## anatase TiO2 (I41/amd) with F on 3.12% of the O sites (1.8×10²¹ cm⁻³), periodic array of neutral dopants, at the undoped r2SCAN lattice, no spin-orbit coupling
HSE06 on r²SCAN geometries results
remark: not checked against measurements
Fermi level referenced to the CBM in the charged, jellium-compensated undoped cell with as many conduction electrons: 0.540 eV

## isolated Al adatom on Al(111) with 0.25 ML of Zr substituted into the surface layer
transition-state theory on PBEsol with r²SCAN+rVV10's prefactor results
remark: not checked against measurements; the added element's arrangement is assumed
site-to-site jump frequency per path along the easiest direction at 25 °C: 1.5e+10 s⁻¹
site-to-site jump frequency per path along the easiest direction at 100 °C: 4.8e+10 s⁻¹
site-to-site jump frequency per path along the easiest direction at 250 °C: 1.8e+11 s⁻¹

## O vacancy with extra H near the In-terminated InP(001)/Al2O3 interface, 0.1 Å into the amorphous Al2O3 from interface 1, the upper cation-terminated (001) face of InP against Al2O3
r²SCAN results
remark: one site in one model; the passivant doesn't stay bonded at the defect; a nearby site is lower; a lower state of another sort isn't counted; includes a wider rearrangement of the stack; the same calculation in HSE06 missed its lab check
thermodynamic charge-state transition energy (+3/+1) from the valence band top of InP: 0.64 eV

## a-InGaZnO4 cooled at a rate of 3 × 10¹² K/s, O atom (neighbours Ga at 1.95 Å (which has 4 O), In at 2.16 Å (5 O), In at 2.25 Å (5 O), In at 2.34 Å (6 O)), defect-free, melt-quenched sample 7, broadened by 1 eV, energy scale aligned to the experimental peak of ZnO
r²SCAN with a full core hole results
remark: not checked against measurements; a learned potential made the glass
O K-edge XAS peak cross-section (1st of 2 peaks): 1.57 Mb
σ_peak (O K-edge, 2nd of 2 peaks): 0.66 Mb

## elementary step SiClCH3* → CH3* + SiCl* over Si/Ti-terminated C54-TiSi2(131) with lattice axes ordered a < b < c
harmonic transition-state theory on optB88-vdW//rev-vdW-DF2 results
remark: the same calculation in rev-vdW-DF2 missed its lab check on barriers
log10(kf/s⁻¹) at 200 °C: -1.8
log10(kf/s⁻¹) at 300 °C: 0.7
log10(kf/s⁻¹) at 400 °C: 2.4
common logarithm of the rate constant of the back reaction in s⁻¹ per site, at 300 °C and unit coverages: 2.7

## Si3H8(ads) → SiH3SiHSiH3(ads) + H(ads) on Si-terminated IrSi(011), axes b < a < c, at an F precoverage of 5.1 nm⁻², surface cell area 1.57 nm²
rev-vdW-DF2 results
remark: this method missed its lab check on clean surfaces' barriers; any barrier to entering the layer is left out; the saddle is mainly another motion than the bond's breaking
apparent activation barrier, referenced to the gas-phase reactant: -0.88 eV

## reaction [Ir(H2O)6]³⁺ + CH2N5⁻ ⇌ [Ir(CH3N5)(OH)(H2O)4]²⁺ + H2O in aqueous solution, ligand, in any protonation state: 5-aminotetrazolate
ωB97M-V/C-PCM//B3LYP-D4 with no outer waters results
remark: the same calculation in ωB97M-V/SMD missed its lab check
common logarithm of the equilibrium binding constant at 25 °C: 31.3

## bare m-HfO2(001) surface, surface Hf atom (bonded to 6 O, and to F of the adsorbate; 1.1 Å below the adsorbate-free surface's top heavy atom; Hf-O 1.92 to 2.62 Å, Hf-adsorbate F 2.31 Å) beside reacted hexafluorobutadiene (split into C4F4 (on Hf and O) and 2 × F (on Hf)), adsorbate coverage of 0.95 per nm²
r²SCAN ΔSCF on r²SCAN+rVV10 geometries results
remark: its lab check passed, but had no case like this; the surface is metastable, as it has a lower form; its calibration, in a metal, may not carry over; other products may be lower; less sure for a transition metal in a compound
EB(Hf 4f7/2) (adsorbate-free surface E_vac = 0, calibrated to one experimental line): 22.31 eV